Calculated properties

Q: What does r²SCAN give for Fe3Pt2Ni5 (110) in P4/mmm, no. 123 (5.5 Å thick film)?
A: The magnetic moment per atom is 1.41 μB/atom.

Q: What does vdW-DF3-opt1 give for Se substituting for Al in rhombohedral BiAlO3 in R3c (1 in 8)?
A: The computed largest energy gap near the Fermi level is 2.272 eV and the computed HOMO-LUMO energy gap ΔEHL is 0.000 eV.